La2PdAs2 in P63/mmc, No. 194, under an applied pressure of 1 GPa / DFT-r2SCAN / change in volume: -1.141 %
ZnGa2SiO6 in P-6m2, No. 187, under an applied pressure of 4 GPa / r2SCAN+D3(BJ) / change in volume: -3.177 %
BaCo2Ge in P63/mmc, No. 194, under an applied pressure of 3 GPa / DFT-PBEsol / change in volume: -5.476 %
La4Ti3O12 in R-3, No. 148, under an applied pressure of 3 GPa / DFT-HSE06 / change in volume: -1.818 %
Mo3Se4Te2 in P3m1, No. 156, under an applied pressure of 4 GPa / HSE06+D3 / change in volume: -7.755 %
Pd2CuSn in P4/mmm, No. 123, under an applied pressure of 2 GPa / DFT-r2SCAN / change in volume: -1.228 %
CaMnAsH in P4/nmm, at 10 GPa / DFT-PBEsol / change in volume: -10.92 %
MoReS3Se in P3m1, No. 156, under an applied pressure of 2 GPa / rev-vdW-DF2 / change in volume: -4.116 %
Ba3RhC3N3 in P63/m, No. 176, under an applied pressure of 8 GPa / DFT-r2SCAN / change in volume: -11.27 %
Mo5Al2C2N in R-3m, at 15 GPa / DFT-r2SCAN / change in volume: -6.390 %
BaLaTi2O6 in P4/mmm, No. 123, under an applied pressure of 5 GPa / DFT-r2SCAN / change in volume: -2.488 %
LaLuAl2O6 in P-3m1, at 5 GPa / DFT-HSE06 / change in volume: -2.688 %
Ga4Al4Se7S in P3m1, at 3 GPa / HSE06+D3 / change in volume: -8.934 %
TiMoReS6 in P3m1, No. 156, under an applied pressure of 4 GPa / r2SCAN+rVV10 / change in volume: -6.657 %
AgI3 in R-3m, No. 166, under an applied pressure of 1.5 GPa / DFT-r2SCAN / change in volume: -6.548 %
Zr3InN2 in P63/mmc, No. 194, under an applied pressure of 4 GPa / DFT-r2SCAN / change in volume: -2.222 %
GePbC2 in P3m1, at 1 GPa / r2SCAN+rVV10 / change in volume: -1.138 %
RuMo4Ni in P3m1, at 2.5 GPa / DFT-r2SCAN / change in volume: -0.945 %
CClN in I4mm, at 4.5 GPa / HSE06+D3 / change in volume: -27.52 %
Zr4MoGa3 in I4/mcm, No. 140, under an applied pressure of 8 GPa / DFT-r2SCAN / change in volume: -5.341 %
BaAl2ZrO6 in P4/mmm, No. 123, under an applied pressure of 10 GPa / DFT-r2SCAN / change in volume: -4.278 %
Au4CuBi4 in I-42m, at 2 GPa / DFT-r2SCAN / change in volume: -2.243 %
SnTi3C2Se2 in P3m1, at 2 GPa / DFT-r2SCAN / change in volume: -2.444 %
ZnTe in P63/mmc, at 2 GPa / DFT-PBEsol / change in volume: -4.576 %